Calculated properties

According to HSE06, 87R-SiC (space group R3m) (+1.6% biaxial strain in the (0001) plane) (remark: doubtful: the result may have an error that comes from the set-up or the analysis) has a hole conductivity effective mass (directional harmonic mean) of 0.560 m₀. Experimentally, unstrained SiC (alpha, wurtzite, P63mc) has a hole mass of 1 m_e (300 K).
At the r2SCAN level, Ag2Cu7 (space group P-31m, No. 162) shows a cell volume per atom of 13 Å³ per atom.
According to PBEsol, SnTiS4 (space group P-4m2, No. 115) has a formation energy from the elements of -0.8 eV atom⁻¹.
According to PBEsol, GaMo (space group Pm-3m, No. 221) has an average DOS within approximately ±0.2 eV of the Fermi level of 0.905 states/eV per atom, an average band velocity magnitude at EF of 5.448 10⁵ m/s and an E − E(I41/amd) of 17.99 meV per atom.
At the r2SCAN level, Cu3TiZr2 (space group P4/mmm, No. 123) shows a cell volume per atom of 16 Å³ per atom.
At the SCAN+rVV10 level, TaSn2Sc3Ca3O14 (space group P321, No. 150) (P = 12 GPa) shows a calculated minimum direct energy gap of 3.664 eV.
At the HSEsol level, Al2CoSeO8 (space group Cmmm, No. 65) (at the lattice parameters of CoAl2TeO8) shows a highest spin moment of any atom of 0.852 μB.
At the N12 level, Ni3Hf2Si4 (space group P-3m1, No. 164) shows a cell volume per atom of 15 Å³ per atom.
According to r2SCAN, Cu2CoO3 (space group Cmmm, No. 65) (remark: not the ground state; doubtful: it includes the strain energy of another functional's geometry) has a formation energy from the elements of -0.6 eV atom⁻¹.
According to PBEsol, CuMn4Hf5 (space group P4/mmm, No. 123) (uniaxial strain ε = +2.4% along [110]) has an a-axis length of 3.151 angstrom, a cell parameter along the c axis of 15.71 angstrom, a mass density of 12.52 g cm⁻³, a mean nearest-neighbor separation of 2.671 angstrom, a distance from manganese to the closest atom in its first coordination shell of 2.631 angstrom and a first-shell Mn bond distance (max.) of 2.768 angstrom.
According to rev-vdW-DF2, Fe6PtMn (space group P-6m2, No. 187) has an average DOS within approximately ±0.2 eV of the Fermi level of 1.327 states/eV per atom, a spin polarisation near the Fermi level of -67.75 % and a highest spin moment of any atom of 3.290 μB.
According to PBEsol, ZrAu3NaTe4 (space group Ima2, No. 46) has a mass density of 7.512 g cm⁻³, a mean nearest-neighbor separation of 2.790 angstrom, an a-axis length of 8.592 angstrom, a b-axis length of 10.42 angstrom and a cell parameter along the c axis of 12.00 angstrom.
According to SCAN, Mo2Ti2CN (space group Imm2, No. 44) (-4.5% equibiaxial strain in (100), other strain components zero) has an average DOS within approximately ±0.2 eV of the Fermi level of 0.786 states/eV per atom.
At the HSE06 level, Au2PbSiSe4 (space group I222, No. 23) shows a calculated minimum direct energy gap of 2.182 eV and a hole conductivity effective mass (directional harmonic mean) of 0.718 m₀.
At the r2SCAN level, In2HgPt3 (space group P4/mmm, No. 123) (biaxially strained by +4.5% in the (001) plane) shows an a-axis length of 3.200 angstrom, a cell parameter along the c axis of 10.45 angstrom, a mass density of 15.75 g cm⁻³, a mean nearest-neighbor separation of 2.821 angstrom, a distance from platinum to the closest atom in its first coordination shell of 2.786 angstrom and a first-shell Pt bond distance (max.) of 3.200 angstrom.
At the r2SCAN level, Pt2Ti5Ta (space group P-4m2, No. 115) (at the lattice parameters of TaTi5Fe2) shows an average DOS within approximately ±0.2 eV of the Fermi level of 0.855 states/eV per atom, a G_VRH of 93.99 GPa, an E_VRH of 249.8 GPa, a c11 of 419.5 GPa, a c12 of 187.2 GPa and a c13 of 150.8 GPa.